Calculated properties

o-hafnium oxide [Pca2₁], C_O–C_O center, charge +1, at a 4-fold site of O, C1 symmetry, local vibrational mode: the only one, mainly a stretch of C-C by RPBE at r2SCAN's lattice (remark: its lab check passed, but had no case like this) => harmonic wavenumber 1547 cm-1
Ru(0001), with a quarter layer of O in hcp hollows (2×2), band of the Mo-O stretch of O bonded to Mo and Ru (one mode per cell) at the reacting site after the step MoO2Cl2 → MoO2Cl* + Cl*, 1.0 nm² cell by r2SCAN+rVV10 (remark: such values missed their lab check in r2SCAN+rVV10; the product may have lower forms) => harmonic wavenumber 802 cm-1
bare Ge(001) slab with the (2×1) reconstruction, gain peak (mostly the symmetric Ge-H stretch of GeH3 bonded to Ge) in the infrared difference spectrum (after less before, reacting groups only, field normal to the surface, 20 cm-1 line width) of the step GeH4(g) → GeH3* + H* (at the two atoms of one dimer (bare Ge and bare Ge)), 2.6 nm² cell by r2SCAN+rVV10 (remark: the product may have lower forms) => harmonic wavenumber 2115 cm-1
α-cristobalite SiO2(101) with 4.9 single silanols per nm², band of the bend of CH bonded to two C and Mg (mixed with the C-C stretch of CH bonded to two C and Mg; the 2nd highest in wavenumber of 4 such; 2 modes per cell) at the reacting site after the step O-SiMe3* + MgCp2 → O-Mg(C5H5)* + Si(C5H5)Me3 (earlier: SiMe3(NMe2) binds at O-H and loses NMe2 as HNMe2), 1.6 nm² cell by rev-vdW-DF2 (remark: such values missed their lab check in r2SCAN+rVV10; the product may have lower forms) => harmonic wavenumber (intensity-weighted mean) 996 cm-1
amorphous InGaZnO₄ surface model (OH coverage = 6.9 nm⁻²), band of the bend of OH bonded to Ga and In (mixed with the Si-O stretch of O bonded to Ga and Si; the higher in wavenumber of 2 such; one mode per cell) at the reacting site after the step O-SiH2(NHtBu)* + H2O → O-SiH2(OH)* + tBuNH2 (earlier: SiH2(NHtBu)2 binds at O-H and loses NHtBu as tBuNH2), 1.2 nm² cell by r2SCAN+rVV10 (remark: such values missed their lab check in r2SCAN+rVV10; one small patch, and a learned potential made the glass; the product may have lower forms) => harmonic wavenumber 999 cm-1, harmonic wavenumber with D in place of H 747 cm-1
Si(110) covered with hydrogen except at the reacting site, band of the Ge-H stretch of GeH3 bonded to Ge (one mode per cell) at the reacting site after the step Ge2H6(g) → GeH3* + GeH3* (at two bonded surface atoms (bare Si and bare Ge)), 1.3 nm² cell by r2SCAN+rVV10 (remark: the product may have lower forms) => harmonic wavenumber 2167 cm-1, anharmonic wavenumber (Morse estimate) 2090 cm-1, harmonic wavenumber with D in place of H 1544 cm-1
uncovered (111) face of iridium, band of the C-H stretch of CH3 bonded to C (the higher in wavenumber of 2 such; one mode per cell) at the reacting site after the step Pt(MeCp)Me3 → Pt(MeCp)Me2* + Me*, 1.0 nm² cell by GGA-PBEsol (remark: such values missed their lab check in r2SCAN+rVV10; other bonds also changed, which the equation doesn't show; the product may have lower forms) => harmonic wavenumber 2978 cm-1
(NH₂ + H)/AlN(101̄0) at full coverage (one NH₂ atop each surface Al, one H atop each surface N), band of the torsion of NH2 bonded to Al (mixed with the wag of NH2 bonded to Al; rock of NH2 bonded to Al; one mode per cell) at the reacting site before the step N-H* + HfCl4 → N-HfCl3* + HCl, 0.9 nm² cell by r2SCAN+rVV10 (remark: less sure, as it couples to atoms that were held) => harmonic wavenumber 621 cm-1, harmonic wavenumber with D in place of H 477 cm-1